Compound	System	Method	Remark	Computed Γ-point bandgap (median, with band-tail states) [eV]
a-GeSe	104-atom supercells, 5 samples	r2SCAN on r2SCAN+rVV10 geometries	a learned potential made the glass	0.91